| crystal | space group | case | lab value | theory | result |
|---|---|---|---|---|---|
| Al2SeS | - | sheet, +2% biaxial strain in its plane | - | DFT (PBE) | electron affinity 3.94 eV |
| Al3As2Sb | P3m1 | +1% biaxial strain in the (0001) plane, other dimensions held | - | DFT (PBEsol) | calculated smallest direct gap 0.302 eV |
| Ba2ZrPbO6 | Fm-3m | - | - | DFT (PBE) | lowest optical phonon at the zone centre (negative if imaginary) -85.13 cm⁻¹; mean electronic relative permittivity 5.301; long-wavelength refractive index (mean over directions) 2.302; birefringence (extraordinary less ordinary index) 0.000 |
| Li3Ni3TeO8 | R-3m | -2.4% biaxial strain in the (0001) plane | - | DFT (PBEsol) | lattice constant a 5.771 Å; lattice constant c 14.74 Å; density 5.304 g/cm³; mean distance to the nearest neighbour 1.976 Å; shortest distance from Ni to its first shell of neighbours 1.954 Å; longest distance from Ni to its first shell of neighbours 2.046 Å |
| NiAs-type titanium monosulphide | - | +1.5% uniaxial strain along [11-20] | - | SevenNet-0 (machine-learned potential) | energy relative to the unstrained cell 1.263 meV/atom; uniaxial stress, positive in tension 1.786 GPa |
| CaH2O2 | - | freestanding sheet, +0.75% biaxial strain in its plane | - | revPBE+D3(BJ) | ionization energy 4.86 eV |
| KLaSn2O6 | Pmm2 | - | - | hybrid DFT (HSE06) | calculated smallest direct gap 3.210 eV |
| full-Heusler NbFe2Al | Fm-3m | -1.5% biaxial strain in the (001) plane | - | PET-OMat-S (machine-learned potential) | energy relative to the unstrained cell 8.367 meV/atom; mean in-plane stress, positive in tension -7.039 GPa |
| H4NF Ih | - | - | refractive index 1.315 (solid, at 589 nm) | DFT (r2SCAN) | lowest optical phonon at the zone centre (negative if imaginary) 55.40 cm⁻¹; mean electronic relative permittivity 1.741; long-wavelength refractive index (mean over directions) 1.319; birefringence (extraordinary less ordinary index) 0.001 |
| Mg2Zn2S3Se | P3m1 | +2.4% biaxial strain in the (10-10) plane, other dimensions held | - | BLYP+D3 | calculated band gap 1.85 eV |
| Li2PdSb | F-43m | - | - | SCAN | volume 15.6 Å³/atom |
| ordered SrZr0.5Ti0.5O3 | P4/mmm | - | - | DFT (LDA) | mean electron mass 0.56 m_e |